First-principles data

According to a dielectric-dependent hybrid with spin–orbit coupling, the NaSbO3/K0.5Na0.5TaO3 heterojunction (substrate: SrTiO3(001)) (remark: this method failed a lab check: barrier for electrons) has an electron barrier from the first layer into the second of 1.25 eV.
At the HSE06 with spin–orbit coupling level, the InAs/In0.25Ga0.75As0.75Sb0.25 heterojunction (substrate: InP(001)) shows an electron barrier from the first layer into the second of 0.338 eV, a hole barrier from the first layer into the second of -0.123 eV, a calculated first layer's gap of 0.319 eV and a calculated second layer's gap of 0.534 eV.
According to HSE06 with spin–orbit coupling, the In0.25Al0.75As0.375P0.625/ZnSe0.75Te0.25 heterojunction (substrate: GaAs(110)) (remark: this method failed a lab check: barrier for electrons) has an electron barrier from the first layer into the second of 0.0168 eV.
At the HSE06 with spin–orbit coupling level, the Al0.125Ga0.875As0.375Sb0.625/Ge0.875Sn0.125 heterojunction (substrate: ZnS0.4Te0.6(110)) (remark: this method failed a lab check: barrier for electrons) shows an electron barrier from the first layer into the second of -0.533 eV.
At the HSE06 with spin–orbit coupling level, In0.5625Ga0.4375As/InAs0.125P0.875 on InP(001) shows an electron barrier from the first layer into the second of 0.268 eV, a hole barrier from the first layer into the second of 0.365 eV, a calculated first layer's gap of 0.601 eV and a calculated second layer's gap of 1.23 eV.
According to HSE06 with spin–orbit coupling, the ZnTe/MgSe heterojunction (substrate: Zn0.86Cd0.14Te(001)) has an electron barrier from the first layer into the second of -0.196 eV, a hole barrier from the first layer into the second of 1.60 eV, a calculated first layer's gap of 1.91 eV and a calculated second layer's gap of 3.32 eV.
At the HSE06 with spin–orbit coupling level, the Zn0.625Cd0.375Se/MgS0.875Se0.125 heterojunction (substrate: Zn0.75Cd0.25Se(001)) shows an electron barrier from the first layer into the second of 0.942 eV, a hole barrier from the first layer into the second of 1.38 eV, a calculated first layer's gap of 1.84 eV and a calculated second layer's gap of 4.16 eV.
According to HSE06 with spin–orbit coupling, the ZnSe/MgS0.8125Te0.1875 heterojunction (substrate: GaAs(001)) has an electron barrier from the first layer into the second of 0.498 eV, a calculated first layer's gap of 2.32 eV and a calculated second layer's gap of 3.07 eV.